Simulation summary

formula, symmetry, case, theory, remark, result
BeF2 (0001) surface, "R-3m, no. 166", -, r²SCAN+rVV10, -, surface energy 0.2 J/m²
Ni3Pt7B, P3m1, -, DFT-r2SCAN, -, bulk elastic modulus 231 GPa
CsGa4O(OH)3F8, P1, -, DFT-r2SCAN, -, theoretical density 4.60 g/cm³; decomposition energy ΔE_d (compound minus competing phases) 20 meV/atom; E_coh 4.22 eV per atom
Dy3Os4Zn5Al7 (21-30) surface, "P6_3/mmc, no. 194", -, DFT-r2SCAN, -, surface energy 1.5 J/m²
CdTi9S16, "P-3m1, no. 164", -, DFT-r2SCAN, -, calculated band gap 0.0 eV
Nb3Sb, Pm-3n, interstitial H, DFT-r2SCAN, in a cell of 8 atoms, single-atom hydrogen binding energy in the host 0.23 eV; change in cell volume induced by one extra hydrogen atom 2.7 Å^3
MgHg2Cd8RuS12, "P1, no. 1", -, r²SCAN+rVV10, -, calculated band gap 0.5 eV
PdSbO4, "P2_12_12, no. 18", -, DFT-r2SCAN, -, largest local moment 0.51 μ_B; volume magnetization μ_0M 0.00 T; ferromagnetic stabilization energy relative to the lowest competing magnetic order -31 meV per magnetic atom